Computed values

Compound  Space group  Case  Method  Mean surface energy [J/m²]  Mean tensile surface stress averaged over directions [N/m]
Mn6N  C2/m  (001) surface, ending in N over 3 Mn and, on the other side, ending in 3 Mn over 3 Mn  r²SCAN  1.71  1.0
SnMoO4  I41md  (101) surface, ending in half a plane of O over SnO2, O and Mo and, on the other side, ending in half a plane of O over Sn  r²SCAN  0.88  0.1